DFT (PBEsol) run on Cs2O6IBr (Cm) finished: hole effective mass (harmonic mean over directions) = 1.175 mₑ, modulus of rigidity (Hill average) = 12.65 GPa, VRH-averaged elastic modulus E = 31.52 GPa, Poisson's ratio (Hill) = 0.246, longitudinal acoustic velocity (polycrystalline average) = 2.790 km s⁻¹
WC run on ZrSeTe (R3m) (remark: doubtful) finished: average DOS within approximately ±0.2 eV of the Fermi level = 0.317 states/eV per atom
DFT (PBEsol) run on ZrSiC2 (P6_3mc), -1.2% isotropic strain within the (0001) plane finished: average volume per atom = 13 Å^3/atom
CHGNet 0.3.0 (machine-learned potential) run on inverse perovskite Ba3PbO (Pm-3m) finished: longitudinal acoustic velocity (polycrystalline average) = 2.689 km s⁻¹, polycrystalline transverse sound velocity = 1.204 km s⁻¹, θ_D^el = 124.6 K
DFT (PBE) run on Ga2AlPAs2 (Pm), +2% isotropic strain within the (001) plane finished: computed smallest valence-to-conduction band gap at the same k-point = 0.982 eV
PBEsol+SOC run on Pt2Al3 (P-3m1) finished: average DOS within approximately ±0.2 eV of the Fermi level = 0.180 states/eV per atom
DFT (PBEsol) run on ordered Hg0.5Zn0.5S (P2), ε_[001] = +2.4%, uniaxial finished: average volume per atom = 20 Å^3/atom
DFT (PBE) run on Al4ZrC4 (P-3m1) finished: average DOS within approximately ±0.4 eV of the Fermi level = 0.121 states/eV per atom
MACE-MPA-0 (machine-learned potential) run on CuInO2 (copper indium oxide) (P3m1), -2.25% biaxial strain parallel to (0001), zero out-of-plane strain finished: elastic strain energy = 10.79 meV atom⁻¹, mean in-plane stress σ_∥ (positive = tensile) = -5.481 GPa
PBE+D4 run on Tl2Ga2SSe3 (P3m1) (remark: doubtful: it includes the strain energy of another functional's geometry) finished: formation energy per atom = -0.3 eV/atom
DFT (PBEsol) run on YPtBi (yttrium platinum bismuthide) (F-43m), uniaxially strained by +1.6% along [001], zero transverse strain finished: lowest Γ-point phonon frequency excluding acoustic modes (imaginary reported as negative) = 110.5 cm^-1
DFT-LDA run on ordered InTe0.5Se0.5, nanosheet finished: ionisation energy = 5.4 eV
DFT-LDA run on Sr3Ru2O5Br2 (I4/mmm) finished: average DOS within approximately ±0.4 eV of the Fermi level = 0.619 states/eV per atom
MS2 run on SbO2 (Fm-3m) (remark: doubtful: it includes the strain energy of another functional's geometry) finished: formation energy per atom = -1.1 eV/atom; vs lab value: Sb2O4 (phase not stated): formation enthalpy = -209.8 kcal/mol (calorimetry)
HSE06@PBE run on Na2Zn2CSe (P4mm), ε_[001] = +1.2%, uniaxial finished: computed smallest valence-to-conduction band gap at the same k-point = 1.295 eV
DFT-LDA run on Sr2SCl2 (Ibam) (remark: doubtful: it relaxed to a cell whose proportions differ from the given one's by over 8%) finished: formation energy per atom = -2.6 eV/atom
DFT (PBE) run on In3GaAl2N6 (Cm), -1% biaxial strain in the (100) plane finished: average volume per atom = 13 Å^3/atom
r2SCAN meta-GGA run on Au3Ag (Pmmn) finished: theoretical density = 16.53 g/cm3, nearest-neighbor distance averaged over all atoms = 2.891 Å, unit cell dimension a = 4.801 Å, unit-cell edge length b = 5.838 Å, unit-cell parameter c = 5.008 Å, mean Ag-site bond distance (CN = 12) = 2.917 Å
PET-OMat-S (machine-learned potential) run on TiTaNbC3 (P-3m1), 33% unlike-species pairs, P-3m1 ordering finished: bulk modulus B = 279 GPa
DFT (PBEsol) run on CaGa2SnO6 (R-3), at 3 GPa finished: CBM effective mass = 0.35 mₑ
rVV10 run on alpha-SnS (Pnma) finished: modulus of rigidity (Hill average) = 18.19 GPa, VRH-averaged elastic modulus E = 45.87 GPa; vs lab value: shear modulus = 14.5 GPa (ultrasonic pulse echo), Young's modulus = 39.6 GPa (ultrasonic pulse echo)
r2SCAN meta-GGA run on AlN (aluminum nitride) finished: computed smallest valence-to-conduction band gap at the same k-point = 4.906 eV; vs lab value: band gap = 6.2 eV (adamantine, 300 K)
PBE+U run on AgNiVF6 (P321) finished: net magnetic moment μ = 0.4 μB/atom
DFT-LDA run on Eu4Ag3InAs4 (P-6m2), external pressure of 1.5 GPa finished: unit cell dimension a = 4.455 Å, unit-cell parameter c = 15.05 Å, theoretical density = 8.640 g/cm3, nearest-neighbor distance averaged over all atoms = 2.758 Å, shortest center-to-vertex distance in the As coordination polyhedron = 2.572 Å, distance from As to its farthest first-shell neighbor = 2.575 Å
DFT (PBEsol) run on Sr3HfTi2O9 (Cmmm) finished: computed smallest valence-to-conduction band gap at the same k-point = 2.489 eV
DFT-LDA run on body-centered cubic nickel finished: theoretical density = 9.694 g/cm3, nearest-neighbor distance averaged over all atoms = 2.355 Å, unit cell dimension a = 2.719 Å, mean Ni-site bond distance (CN = 8) = 2.355 Å; vs lab value: Ni (bcc, Im-3m): a = 2.82 Å (film, for GaAs(001), epitaxial on GaAs(001), grown at 170 K); Ni (α): density = 8.9 g/cm³ (293 K)
PET-OMat-S (machine-learned potential) run on Cs2YAsSe (P-6m2), ε_[11-20] = +0.8%, uniaxial (remark: doubtful: it relaxed to a cell whose proportions differ from the given one's by over 8%) finished: average volume per atom = 49 Å^3/atom
PET-OMAD-S (machine-learned potential) run on ordered Ge0.25Si0.75 (R3m) finished: average volume per atom = 21 Å^3/atom
PET-OMat-S (machine-learned potential) run on Sn2Ge3 (R-3m) finished: average volume per atom = 29 Å^3/atom
DFT (PBE) run on HfZr2Ti2O10 (R-3m) finished: CBM effective mass = 1.53 mₑ
DFT (PBE) run on GeY2S4 (I-4m2), lattice fixed to that of GeSb2S4 finished: computed smallest valence-to-conduction band gap at the same k-point = 1.336 eV
WC run on HfV3O8 (Cmmm) finished: net magnetic moment μ = 0.2 μB/atom